Calculated properties

Task: estimate the HSE06 result for the N-Nb pair (N_O–Nb_Hf) in m-HfO2 (charge -1, spin 1/2, on the O site with 4 Hf at a mean 2.20 Å, about C1 symmetry, nucleus: O with 3 Hf at 2.14 to 2.21 Å and 1 Nb at 2.19 Å, 2.19 Å from the atom with the most spin).
Answer: isotropic ¹⁷O hyperfine constant A_iso 0.72 MHz, ¹⁷O dipolar hyperfine coupling T (A∥ = a_iso + 2T) -4.33 MHz, oxygen-17 quadrupole coupling constant (QCC) -1.34 MHz, asymmetry of the EFG tensor 0.46, net unpaired spin inside the atomic Voronoi polyhedron 0.036 electrons and integrated p spin density inside the atomic PAW sphere 0.009 electrons

Task: estimate the HISS result for P on Si's site with added H near the interface of SiO2 on Si(001) (2.7 Å into the Si from interface 1) (remark: one site in one model; includes a wider rearrangement of the stack; not checked against measurements).
Answer: energy released on binding a free H atom, with the defect in charge state 0 both before and after 3.15 eV, BE relative to gas-phase atomic H (E_F − E_V = 0 in Si, positive = favorable binding) 2.42 eV, hydrogen binding energy referenced to the free atom for a Fermi level in the middle of the silicon band gap (positive when bound) 3.13 eV and energy required to remove H as a free atom with E_F at the bottom of the Si conduction band 3.15 eV

Q: What does LAK on r²SCAN geometries give for an O atom (bonded to 1 In, 1 Ga and 1 Zn; 2.73 Å from the defect) at an O vacancy (charge 0; the missing O was bonded to 1 Ga and 3 Zn; nearest metals Ga at 1.4 Å, Zn at 1.7 Å, Zn at 1.7 Å, Zn at 2.3 Å and Zn at 3.3 Å) in amorphous In-Ga-Zn oxide (In:Ga:Zn = 1:1:2) (remark: such values missed their lab check; a learned potential made the glass)?
A: The electric quadrupole coupling constant C_Q of the O-17 nucleus is 4.07 MHz.

Task: estimate the rev-vdW-DF2 result for 4L InSe (AbbA BccB CaaC AbbA stacking) (sites lettered from the bottom, anions in capitals) (remark: not checked against measurements; sensitive to the choice of valence shells).
Answer: interlayer binding energy E_b per interface 15.87 meV Å⁻²

Task: estimate the harmonic transition-state theory on optB88-vdW//rev-vdW-DF2 result for RuCl2(CO)3* + B* → RuCl(CO)3* + BCl* over Ru(0001) at an B precoverage of 23.9 per nm² (1.59 nm² cell) (remark: the same calculation in rev-vdW-DF2 missed its lab check on clean surfaces' barriers; an adsorbed state may be short-lived; the barrier may be too high, as the path starts above the reactants' lowest state; the surface itself rearranges; the layer rearranges into a higher form than its reference, and a lower one may exist; the search may have missed a lower arrangement of the layer; may be too fast, as any rise to the separated fragments isn't counted).
Answer: log10 of the forward rate constant in s⁻¹ at 200 °C, per site at unit coverages -8.8, log10 of the forward rate constant in s⁻¹ at 300 °C, per site at unit coverages -4.9 and log10 of the forward rate constant in s⁻¹ at 400 °C, per site at unit coverages -2.2

Task: estimate the DD-PBE0 on HSE06 geometries result for a substitutional Nb impurity at the Al site (Nb_Al) in alpha-Al2O3 (charge -1, spin 3/2, about C3 symmetry, nucleus: Al with 6 O at 1.84 to 2.01 Å, 3.52 Å from the atom with the most spin, mean of 3 alike) (remark: the isotropic part lacks core polarization).
Answer: ²⁷Al Fermi contact coupling A_iso 6.88 MHz and ²⁷Al anisotropic hyperfine constant b (A∥ = a + 2b) 0.66 MHz

Q: What does HSE06 give for the Bi-Cl pair (Bi_Si–Cl_i) in diamond cubic Si [#227] (in its lowest form at each charge)?
A: The change in defect formation energy at -1.5% volumetric strain under hydrostatic deformation, charge state 0 is 301 meV, the change in defect formation energy at +1.5% volumetric strain under hydrostatic deformation, charge state 0 is -296 meV, the ΔE_f at -2% biaxial strain in the (001) plane, lowest-energy defect orientation, q = 0 is 438 meV and the change in defect formation energy at -1% strain under uniaxial stress along [110] for charge state 0, most favorable orientation is 58 meV.

Q: What does PBEsol (partly with r²SCAN force constants) + T-matrix give for B on O's site in wurtzite ZnO [P63mc] (charge +3, B relaxed off the site, like an interstitial beside a vacancy) (remark: not checked against measurements; the defect's scattering is probably a little low; a charged defect's resonance can depend on the cell's size; from a small supercell, whose images affect the defect strongly; the force constants are rough)?
A: The lowest phonon resonance frequency (sharp or broad resonance) in the scattering phase shifts is 1.7 THz.

Task: estimate the PBEsol result for the band of the Si-O stretch of OH bonded to Si (mixed with the bend of OH bonded to Si; motion of the slab's own bonds; 9 modes per cell) at the reacting site before the step O-H* + Hf(OiPr)4 → O-Hf(OiPr)3* + iPrOH on α-cristobalite SiO2(101) with 4.9 single silanols per nm² (1.6 nm² cell) (remark: not checked against measurements).
Answer: absolute IR intensity A per cell (E-field perpendicular to the surface) 580 km/mol

Q: What does HSE06 on r²SCAN geometries give for a Ga atom (bonded to 3 O and 1 H; to 4 O without the defect; 1.60 Å from the defect) at an O vacancy holding one H (charge +1; as H on metal; the missing O was bonded to 3 Ga; nearest metals Ga at 1.6 Å, Ga at 2.2 Å, Ga at 2.7 Å, Zn at 3.2 Å and Ga at 3.5 Å) in amorphous Ga-Zn oxide (Ga:Zn = 2:1) (remark: such values missed their lab check; a learned potential made the glass)?
A: The quadrupole interaction constant C_Q of the ⁷¹Ga nucleus is 21.8 MHz.

Q: What does RPBE//rev-vdW-DF2 give for PtOCp adsorbed on Pt(111) (remark: the same calculation in rev-vdW-DF2 missed its lab check; an adsorbate's ring lies on the surface, and has nearly left its metal)?
A: The E_f (vs. Pt(s), CH4(g), H2O(g), H2(g)) is 8.66 eV.

Q: What does rev-vdW-DF2 give for surface decomposition of CH3CCHCCH3* to CH3CCHCCH2* + H* on the Al termination of Ni2Al3(10-11)?
A: The d_TS(C-H), breaking bond is 1.69 Å, the imaginary frequency of the transition state (magnitude, rigid slab) is 741 cm⁻¹, the net charge on the adsorbate at the saddle point (Bader partitioning) is -2.28 e and the zero-point energy correction to the forward activation energy is -0.15 eV.